Simulation summary

According to r2SCAN, the (103) Ni₂ZrSi₂ surface (I4/mmm) (without spin polarization) has a work function of 4.44 eV. At the r2SCAN level, the (001) Mo₅B₃ surface (I4/mcm) shows a work function of 4.50 eV. According to r²SCAN+rVV10, the (210) TiTe₄ surface (P4/mcc) has a work function of 4.54 eV. At the r2SCAN level, the (100) NbHf₄N₅ surface (I4/m) shows a work function of 2.53 eV. At the r2SCAN level, the (001) Ruddlesden–Popper V₃Sr₄O₁₀ surface shows a work function of 1.86 eV. At the r2SCAN level, the (221) RhFe₃ surface (P4/mmm) shows a work function of 4.21 eV. At the r2SCAN level, the (301) surface of VAu4 (I4/m) shows a work function of 4.46 eV. At the r2SCAN level, the (10-1) surface of ScMo2O6 (P21/c) shows a work function of 5.25 eV. At the r2SCAN level, the (011̄2) YLaO₂ surface (R3̄m) shows a work function of 2.41 eV. According to PBEsol, the (100) MoYC₂ surface (Pnma) has a work function of 4.09 eV. At the r2SCAN level, the (10-12) surface of Ti5Sn3 (P63/mcm) shows a work function of 4.28 eV. According to r2SCAN, the (112) surface of Ni3RuSi2 (P21/m) (no spin) has a work function of 4.94 eV. At the r2SCAN level, the (112̄0) NbBaS₃ surface (P6₃/mmc) shows a work function of 4.18 eV. At the r2SCAN level, the (331) Heusler AlNi₂Sc surface (without spin polarization) shows a work function of 3.65 eV. At the r2SCAN level, the (0001) Sc₂NaS₃ surface (P3̄m1) shows a work function of 1.55 eV. According to r2SCAN, the (111) Ga₂AuTi surface (P4/mmm) has a work function of 4.43 eV.